First-principles data

Crystal, System, Functional, Remark, Result
Ti3Pt5/Ga2AsSb(001) interface, -, r2SCAN with HSE06 band edges, this method failed its lab check, φ_Bn 0.18 eV; φ_Bp 0.23 eV
Si→B substitution at the TiSi(101)/Si(001) junction interface, 1.69×10¹⁴ per cm², HSE06, a lone dopant may differ; an idealized interface; the same calculation in r2SCAN failed its lab check, energy on the substitutional site in the interior of Si relative to the main interface site 0.85 eV; relative energy (Si site in the 3rd Si atomic layer vs. main interface site) 0.39 eV; relative energy when substituting for Si in the first Si atomic layer (main interface site = 0) 0.00 eV; energy difference ΔE (Si site in the bulk-like region of TiSi minus main interfacial site) 0.42 eV
Ia-3 Dy2O3(110) with a P6_3/mcm Ti5Si3(10-10) overlayer, -, r2SCAN+rVV10, this method failed a lab check: work of separation, work of separation per unit area 2.15 J m-2
I4/m Ti4O5(001) on P6/mmm YSi2(10-10), -, r2SCAN+rVV10, -, work of separation per unit area 1.87 J m-2; closest atomic contact across the interface 2.47 Å; work function of Ti4O5 minus that of YSi2 -2.49 eV